Computed values

an O vacancy with added H near the interface of amorphous HfO2 on amorphous Al2O3, 1.9 Å into the amorphous Al2O3 from interface 1 / HISS (remark: one site in one model; a lower structure may be missing; the passivant doesn't stay bonded at the defect; not checked against measurements) / passivation reaction energy (negative if exothermic) exchanging atoms with H2 molecules (Fermi level at mid-gap of amorphous HfO2): -0.63 eV